Computed values

monoclinic ZrO2 (P21/c), Sr on Zr's site next to a vacancy of O, charge -1, spin 1/2, on the O site with 3 Zr at a mean 2.09 Å, about C1 symmetry, nucleus: O with 4 Zr at 2.17 to 2.30 Å, 2.18 Å from the atom with the most spin | HSE06 | net p-electron spin within the atom's projector augmented-wave sphere 0.009 electrons
β-Si3N4(0001) with 6.0 NH2 and 6.0 NH per nm², then modified (NH2 replaced by F: 0.7 per nm²), recoil ejection of SiF from the surface, kick along the outward normal to the group SiF as a whole, which has 3 Si-N bonds to the surface and whose Si lies 2.32 Å below the highest atom, 1.50 nm² cell at 0 K | r2SCAN | mean length of its Si–N bonds with the surface prior to the kick 1.71 Å | intra-group Si-F bond length in the unkicked structure 1.61 Å | net Bader charge on the group before the kick 2.25 e | atoms-in-molecules (AIM) charge on the kicked Si before the impulse 3.12 e | average net atomic charge (Bader) per N atom bonded to it before the recoil is applied -2.20 e
gas-phase dissociative ionization e⁻ + Pt(CO)2(NMe3) → Pt(CO)2⁺ + NMe3 + 2 e⁻ | ωB97M-V//ωB97X-D3(BJ) (remark: not checked against measurements; far from the other functionals) | thermochemical onset at 0 K 9.32 eV
amorphous Ga-Zn oxide (Ga:Zn = 1:2), Zn atom (neighbours O at 1.90, 1.95 and 2.06 Å; H at 1.66 Å; nearest metal Zn at 2.92 Å; 1.66 Å from the defect) at interstitial H (charge -1; as H on metal; nearest metals Zn at 1.7 Å, Ga at 1.7 Å, Zn at 2.7 Å, Zn at 3.0 Å and Zn at 3.1 Å) | r²SCAN ΔSCF (remark: not checked against measurements; a learned potential made the glass; usually not the lowest form at this charge; without the cell's charged background, about 0.2 eV higher per unit of positive charge) | Zn 2p core-level shift (CLS) from the mean Zn binding energy in the pristine film -0.06 eV
non-crystalline In–Ga–Zn oxide with [In]:[Ga]:[Zn] = 1:1:2, In atom (bonded to 5 O and 1 H; to 5 O without the defect; 1.97 Å from the defect) at interstitial H (charge -1; as H on metal; nearest metals Zn at 1.7 Å, In at 2.0 Å, In at 2.8 Å, Zn at 3.1 Å and Ga at 3.4 Å) | LAK on r²SCAN geometries (remark: such values missed their lab check, which had only other elements; a learned potential made the glass; usually not the lowest form at this charge) | C_Q(¹¹⁵In) 190 MHz
zinc- and titanium-codoped wurtzite AlN, with 16.7% and 16.7% of cation sites occupied, respectively, (0001) film at +3% biaxial strain, one quasi-random Al32Zn8Ti8N48 cell, uniform polarization reversal through the layered hexagonal structure | PBEsol (remark: not checked against measurements) | ferroelectric switching barrier 115.0 meV per formula unit | energy of the polarization-reversed state with respect to the starting state, for a fixed dopant arrangement -2.5 meV per formula unit | Ps = ΔP/2 along the c axis 111.1 μC/cm2
non-crystalline In–Ga–Zn oxide with [In]:[Ga]:[Zn] = 4:1:1, Ga atom (bonded to 5 O; 3.88 Å from the defect) at interstitial H (charge -1; as a hydroxyl; nearest metals Zn at 2.4 Å, In at 2.6 Å, In at 2.7 Å, In at 3.0 Å and In at 3.3 Å) | HSE06 on r²SCAN geometries (remark: such values missed their lab check; a learned potential made the glass; metals trap two of the electrons, and in HSE06 such forms are almost never as stable as charge +1; includes a lasting rearrangement of the glass; the sign means little, as η is near 1) | gallium-71 quadrupolar coupling C_Q 17.5 MHz
bare NiSi(010), in the setting Pnma, whose b is the shortest axis, surface Ni atom (bonded to 5 Si, and to I of the adsorbate; 0.1 Å above the adsorbate-free surface's top heavy atom) beside reacted TiI4 (split into I2Ti (on Ni and Si), I (on Si) and I (on Ni)), coverage 0.89 per nm² | r²SCAN on r²SCAN+rVV10 geometries (remark: the thin slab distorts; the surface is metastable, as it has a lower form; other products may be lower) | ground-state QTAIM charge of Ni -0.18 e | net Bader charge of the core-ionized nickel atom, core-hole charge included 0.13 e
glassy GeSe2, reaction Se-Se + H2S → Se-SH + H-Se of one molecule with one Se-Se bond, at one 2.34 Å bond picked for a low transition state and for a low product, with the attacked Se bonded to 1 Se and 1 Ge, and the leaving Se to 1 Se and 1 Ge at an angle of 101° to the bond | rev-vdW-DF2 on r²SCAN+rVV10 geometries (remark: barely checked against measurements; a learned potential made the glass; other bonds change too; probably about 0.2 eV too low, to judge by coupled cluster on molecules; a higher saddle may lie on the way) | barrier height from the molecule's lowest-energy configuration adjacent to the bond 1.09 eV
gaseous ZnMeBr, name: bromo(methyl)zinc | binary-encounter-Bethe (BEB) theory on Hartree-Fock orbitals with an ωB97M-V threshold (remark: not checked against measurements) | 12 eV total electron ionisation (EI) cross-section 0.608 Å²
O vacancy with 2 La in place of 2 Hf beside it near the interface of amorphous HfO2 on monolayer WS2, 1.1 Å into the amorphous HfO2 from interface 1 | HSE06+D3(BJ) (remark: one site in one model; one charge is only metastable; a nearby site is lower; a lower state of another sort isn't counted; this method missed its lab check) | trap level Et(+1/0) measured from EV of the WS2 monolayer -0.54 eV
hydrolysis of the Si–O bond of Si(CH3)(OH)2-OH (a low-k organosilicate cluster model) in aqueous solution, 3 further explicit waters, in pure water, an alternative to the lowest path found, associative path | DLPNO-CCSD(T)/CBS//B3LYP-D4 plus ωB97M-V/SMD solvation (remark: this method missed its lab check) | activation free energy at 25 °C (largest rise from the reactants or any earlier minimum) 125.9 kJ/mol
non-crystalline In–Ga–Zn oxide with [In]:[Ga]:[Zn] = 1:3:6, O atom (neighbours Zn at 1.97 Å (which has 4 O), Zn at 2.04 Å (4 O), In at 2.09 Å (5 O), In at 2.33 Å (6 O); 2.45 Å from the defect) at an O vacancy (charge 0; the missing O was bonded to 1 Ga and 3 Zn; nearest metals Ga at 1.4 Å, Zn at 1.7 Å, Zn at 1.8 Å, Zn at 2.5 Å and Zn at 3.5 Å) | HSE06 on r²SCAN geometries (remark: such values missed their lab check; a learned potential made the glass) | nuclear quadrupole coupling constant C_Q of ¹⁷O -1.67 MHz | η (EFG) 0.58
reaction Ir(Me-amd)(CO)2* → Ir(CO)2* + Me-amd* on Ir(111) precovered with 7.4 Si per nm², 1.61 nm² cell, Me-amd: N,N'-dimethylacetamidinate | r²SCAN+rVV10//rev-vdW-DF2 (remark: the same calculation in rev-vdW-DF2 missed its lab check on clean surfaces' barriers; the surface itself rearranges; the barrier may be far too high, as the path may not begin at the reactant's lowest pose; the path may rise further; only an estimate, as no saddle converged) | reaction barrier measured from the adsorbed reactant 1.56 eV
the reaction Sc(MeCp)* → Sc* + (MeCp)* on Sc/Si-terminated ScSi(010) (axes c < a < b) | RPBE//rev-vdW-DF2 (remark: this method puts whole depositions too far uphill) | reaction energy E_rxn, non-interacting separate adsorbates 0.86 eV
h-BN (P63/mmc), Mg on B's site, at the measured lattice, charge 0, spin 1/2, about C1 symmetry, nucleus: N with 2 B at 1.39 to 1.41 Å and 1 Mg at 1.93 Å, 2.72 Å from the atom with the most spin | PBEsol on HSE06 geometries | ¹⁴N isotropic hyperfine coupling constant 20.9 MHz | axial part b of the ¹⁴N hyperfine interaction (A∥ = a_iso + 2b) 10.8 MHz | CQ(¹⁴N) -1.76 MHz | atomic spin population (Voronoi partitioning) 0.214 electrons
gaseous Cu(nacnac)(NCMe), name: (acetonitrile)(N,N'-dimethyl-2,4-pentanediiminato)copper | ωB97M-V//ωB97X-D3(BJ) | N 2p component of the MO emptied upon vertical ionization 47 % | C 2p component of the MO emptied upon vertical ionization 43 % | H 1s component of the MO emptied upon vertical ionization 5 % | RMS radius of the orbital vacated by vertical ionization 2.0 Å
reaction HfCp2(NH)Cl* → Hf(HCl)Cp2N* on Hf/N-terminated HfN(100) | harmonic transition-state theory on r²SCAN+rVV10//rev-vdW-DF2 (remark: the same calculation in rev-vdW-DF2 missed its lab check on barriers; the barrier may be far too high, as the path may not begin at the reactant's lowest pose; the path's real top is probably higher; probably too high; only an estimate, as no saddle converged; a reactant or product has no intact minimum) | base-10 logarithm of the forward reaction rate constant in s⁻¹ at 200 °C -27.1 | base-10 logarithm of the forward reaction rate constant in s⁻¹ at 300 °C -19.6 | base-10 logarithm of the forward reaction rate constant in s⁻¹ at 400 °C -14.4
AlGa7As8 (F-43m, cubic), Ga-site Cu, an ordered alloy, on the 4a site with 4 As neighbours at a mean 2.46 Å | r2SCAN | nearest-neighbor Cu-As distance (charge state 0) 2.35 Å | off-center displacement of Cu (charge state 0) 0.00 Å | nearest-neighbor Cu-As distance (charge state -1) 2.36 Å | off-center displacement of Cu (charge state -1) 0.03 Å | nearest-neighbor Cu-As distance (charge state -2) 2.34 Å | off-center displacement of Cu (charge state -2) 0.02 Å
(001)-oriented silicon (2×1 surface, bare apart from the active site), band of the Si-H stretch of SiH bonded to three Si (one mode per cell) at the reacting site before the step Br* + H* → HBr(g) (at the two atoms of one dimer (Si-Br and Si-H)), 2.4 nm² cell | PBEsol (remark: not checked against measurements; rough, from few k-points) | infrared band strength per cell, summed over the two in-plane axes 16 km/mol
IrCl(CO)3* on Si-terminated IrSi(011) (b < a < c) at a preadsorbed Cl coverage of 7.6 nm⁻², 1.57 nm² cell | rev-vdW-DF2 (remark: a bond is so stretched that an adsorbate may be little more than its pieces; the layer rearranges into a higher form than its reference, and a lower one may exist; an adsorbed state may be short-lived; it may split as it lands) | minimum adsorbate–surface Ir–Si distance 2.36 Å | shortest iridium-iridium bond from adsorbate to surface 2.87 Å | minimum adsorbate–surface C–Ir distance 2.06 Å | minimum adsorbate–surface Cl–Si distance 2.15 Å | longest intra-adsorbate Ir-C bond length 2.04 Å | longest intra-adsorbate C-O bond length 1.19 Å
the aqueous cleavage of the Si-Si bond of SiH(OSiH3)(SiH3)-SiH3 (a cluster model of silicon's native oxide) by HF with H3O⁺, 3 further explicit waters, etchant at 1 mol/L, its parts already together, direct path with no adduct | ωB97M-V/C-PCM//B3LYP-D4 (remark: this method missed its lab check) | activation free energy at 25 °C (largest rise from the reactants or any earlier minimum) 158.1 kJ/mol | log10 of the Eyring rate constant per bond (s⁻¹) at 25 °C and 1 M preassociated etchant -14.9
gaseous WH2Cl, name: chlorodihydridotungsten | G0W0@ωB97X-D3(BJ)//ωB97X-D3(BJ) (remark: not checked against measurements) | BE of occupied level 1 (levels counted from the highest, degeneracies grouped) 8.6 eV | BE of occupied level 2 (levels counted from the highest, degeneracies grouped) 8.9 eV | BE of occupied level 3 (levels counted from the highest, degeneracies grouped) 9.1 eV | BE of occupied level 4 (levels counted from the highest, degeneracies grouped) 11.4 eV | BE of occupied level 5 (levels counted from the highest, degeneracies grouped) 11.7 eV | BE of occupied level 6 (levels counted from the highest, degeneracies grouped) 12.2 eV
gas-phase reaction CH2CCHCHCHCCH → CHCCHCCHCCH + H2 | r²SCAN-D4//PBE0-D3(BJ) (remark: not checked against measurements) | ΔHr(T = 298 K) 218.7 kJ/mol